Computed values

compound, case, method, remark, result
amorphous SiO2 with 1.4 free OH per nm², "ligand transfer O* + PCl3 → O-PCl2* + Cl*, which hands Cl to a top Si atom (originally bonded to 4 O), 1.45 nm² cell", RPBE//r2SCAN+rVV10, "not checked against measurements; one patch of a glass that a learned potential made; the site is in a strained three-membered ring; the surface is metastable, as it has a lower form", "intrinsic barrier from the adsorbed state 1.69 eV; ETS − E_separated reactants 2.03 eV; reverse reaction barrier 2.33 eV; effective barrier, defined as the largest rise from any state to a later state 2.03 eV"
amorphous InGaZnO4 of low density (5.53 g/cm³), "O atom (bonded to 2 In, 1 Ga and 1 Zn; to 1 In, 1 Ga and 1 Zn without the defect; 3.11 Å from the defect) at an O vacancy holding one H (charge +1; as H on metal; the missing O was bonded to 2 In and 1 Ga; nearest metals In at 2.0 Å, In at 2.2 Å, Ga at 2.9 Å, Ga at 3.1 Å and Zn at 3.2 Å)", LAK on r2SCAN geometries, such values missed their lab check; a learned potential made the glass, C_Q (e²qQ/h) of ¹⁷O 4.49 MHz
gaseous GaMe2(dmae), name: (2-dimethylaminoethoxo)dimethylgallium, PBE0-D3(BJ)//ωB97X-D3(BJ), not checked against measurements, ionization energy without geometry relaxation 8.03 eV; adiabatic ionization potential 7.79 eV
gas-phase reaction SiI3N(CH3)2 → SiIN(CH3)2 + I2, -, CCSD(T)//PBE0-D3(BJ), the same calculation in ωB97M-V missed its lab check on main-group barriers, "ΔH‡(298 K), single step 273.3 kJ mol⁻¹"